DFT results

With PET-MAD-S 1.6 (machine-learned potential), we obtain for monoclinic Rb2TaF2Br4 [C2/m] a modulus of rigidity (Hill average) of 6.58 GPa, a Hill Young's modulus EH of 16.40 GPa, a Poisson's ratio (Hill) of 0.247, a speed of sound (longitudinal, polycrystalline) of 2.128 km s⁻¹, a transverse acoustic velocity vT in polycrystalline form of 1.234 km s⁻¹ and a ΘD (elastic) of 130.8 K. Calculations on Se_Te in tetragonal ZrOTe [P4/nmm] (on 1 of 8 sublattice sites) with rVV10 yield a calculated largest spacing between adjacent energy levels near the Fermi level of 0.625 eV and a calculated energy gap between occupied and unoccupied states of 0.625 eV. Calculations on orthorhombic intermetallic Fe4NiAl3 [Cmmm] with HSE (remark: doubtful: it includes the strain energy of another functional's geometry) yield a formation energy from the elements of 0.09 eV atom⁻¹. With GGA-PBEsol, we obtain for cubic intermetallic TiIrPdCu [F-43m] a V/N of 13.7 Å^3/atom.